First-principles data

At the r²SCAN on r²SCAN+rVV10 geometries level, a surface Ru atom (bonded to O and 9 Ru, and to N of the adsorbate; 0.9 Å below the adsorbate-free surface's top heavy atom) beside intact adsorbed HfCp(NMe2)3 on 0.25 ML O(hcp)/Ru(0001)-(2×2) (surface concentration Γ = 0.99 nm⁻²) shows a ground-state Bader charge of Ru of 0.31 e and a QTAIM charge of Ru in the presence of the core hole, including the hole's charge of 0.01 e.